Simulation summary

- zinc-blende GaP (space group F-43m), N on P's site next to interstitial H, charge 0, spin 1/2, about C3v symmetry, nucleus: P with 4 Ga at 2.36 Å, 4.32 Å from the atom with the most spin, mean of 3 alike: DD-PBE0 on HSE06 geometries (remark: the isotropic part lacks core polarization) isotropic ³¹P hyperfine coupling constant -2.76 MHz, dipolar ³¹P hyperfine coupling T (A∥ = A_iso + 2T) 0.39 MHz